* NbTiGe$_{2}$ in P2/m: PET-OMat-S (machine-learned potential) (remark: without LO-TO splitting) ω$_{max}$(Γ) 286 cm⁻¹
* Mg$_{2}$Zn$_{2}$SeTe$_{3}$ in Cm, using the Mg$_{2}$Zn$_{2}$STe$_{3}$ cell parameters: r²SCAN (remark: without LO-TO splitting) ω$_{max}$(Γ) 309 cm⁻¹
* Ru$_{2}$Cu$_{2}$Co in Immm, using the Ru$_{2}$Rh$_{2}$Co cell parameters: PBEsol (remark: without LO-TO splitting) ω$_{max}$(Γ) 230 cm⁻¹
* Ba2TlTaO6 in Fm-3m, +0.8% uniaxial strain along [001]: PET-OMat-S (machine-learned potential) (remark: without LO-TO splitting) ω$_{max}$(Γ) 764 cm⁻¹
* AlB$_{4}$N$_{5}$ in R3m, (0001) biaxial strain, ε = -0.5%: PBEsol (remark: without LO-TO splitting) ω$_{max}$(Γ) 1249 cm⁻¹
* Cu$_{2}$IrHg in P4/mmm: r²SCAN (remark: without LO-TO splitting) ω$_{max}$(Γ) 207 cm⁻¹
* Ba$_{3}$Ag$_{2}$Cd$_{2}$As$_{4}$ in P-3m1, using the Ba$_{3}$Au$_{2}$Cd$_{2}$As$_{4}$ cell parameters: HSE06 (remark: without LO-TO splitting) ω$_{max}$(Γ) 175 cm⁻¹
* K$_{2}$TaNbO$_{6}$ in R3m: r²SCAN (remark: without LO-TO splitting) ω$_{max}$(Γ) 915 cm⁻¹